First-principles data

optB86b-vdW on r2SCAN geometries gives Ge dissolved in NbN (P-6m2, #187) (rich limits set by the pure elements or spontaneous vacancies, ignoring other compounds) (remark: the same calculation in r2SCAN missed its lab check) a Q (V_Nb mechanism, equilibrium, Nb-rich, from the most stable site) of 6.60 eV and an equilibrium activation energy Q for diffusion via Nb vacancies in the N-rich limit, measured from its lowest-energy site of 3.25 eV.

RPBE on r2SCAN geometries gives Pd dissolved in Nb4N3 (I4/mmm, #139) (rich limits set by the pure elements or spontaneous vacancies, ignoring other compounds) (remark: the same calculation in r2SCAN missed its lab check) a Q (V_Nb mechanism, equilibrium, Nb-rich, from the most stable site) of 4.33 eV and an equilibrium activation energy Q for diffusion via Nb vacancies in the N-rich limit, measured from its lowest-energy site of 2.96 eV.